DFT results

CoNiAs [F-43m]
functional: PBEsol+DMFT
largest lasting moment of a d shell in the paramagnet: 0.201 μB
largest instantaneous moment of a d shell: 1.427 μB
mass enhancement of the quasiparticles: 1.419

Ca2Pd4SnGe3 [C222], Ga_{Ge} (4-fold site), 1 in 9
functional: DFT (LDA)
density of states within about 0.4 eV of the Fermi level: 0.471 states/eV per atom

CaLaZnIn, (110) film, about 8 Å thick, with Eu for the outermost Ca
functional: DFT-HSE06
calculated band gap: 0.0 eV

MnAsSe4, sheet
functional: GAM
density of states within about 0.4 eV of the Fermi level: 0.332 states/eV per atom
spin polarisation near the Fermi level: 13.99 %
largest spin moment on one atom: 3.115 μB